{"formula": "HCOOH* on Ir(111) at an acac precoverage of 3.1 nm⁻²", "case": "1.61 nm² cell, acac: acetylacetonate", "xc": "rev-vdW-DF2", "remark": "the layer rearranges into a lower form than its reference; the layer has a lower arrangement that the search missed; the search may have missed a lower arrangement of the layer", "longest oxygen-carbon bond length in the adsorbate [angstrom]": 1.32, "r(C–H) within the adsorbate [angstrom]": 1.11, "r(O–H) within the adsorbate [angstrom]": 1.02}
{"formula": "wurtzite aluminum nitride", "sg": "P63mc, No. 186", "case": "Ir at the Al position (Ir_Al), total magnetic moment 2 μB for q = -2 and 1 μB for q = -3, metastable configuration at q = -3", "xc": "HSE06", "remark": "such energies were too low in their lab check", "vertical photoionization energy for electron emission from charge state -3 [eV]": 1.33, "vertical emission energy for radiative hole capture at charge state -3 [eV]": 4.26}
{"formula": "bare Mo(110) surface", "case": "band of the antisymmetric C-H stretch of CH3 bonded to three Mo (one mode per cell) at the reacting site after the step AlMe2(OiPr) → AlMe(OiPr)* + Me*, 1.1 nm² per periodic cell", "xc": "r2SCAN+rVV10", "remark": "not checked against measurements; the product may have lower forms", "out-of-plane IR intensity per cell [km/mol]": 0.0}
{"formula": "aqueous 1:1 reaction of [Ce(H2O)8]³⁺ with the CO3²⁻ anion yielding [Ce(CO3)(H2O)7]⁺ plus H2O", "case": "ligand, in any protonation state: carbonate", "xc": "ωB97M-V/C-PCM//B3LYP-D4 with no outer waters", "remark": "the same calculation in ωB97M-V/SMD missed its lab check", "base-10 logarithm of the binding constant K at 25 °C": 34.6}